Within DFT-HSE06, the complex formed by vanadium on the Si site and a C vacancy in 4H-silicon carbide [#186] (4H polytype, charge +1, spin 1, on the hexagonal site of C and the hexagonal site of Si, about C3v symmetry, nucleus: V with 3 C at 2.01 to 2.02 Å, part of the defect and with the most spin) (remark: transition-metal guests' couplings missed their lab check; the orbital term is left out, and may be large) is found to have an isotropic hyperfine constant a_iso of vanadium-51 of -42.6 MHz and a b(⁵¹V) (A∥ = a + 2b) of 4.24 MHz.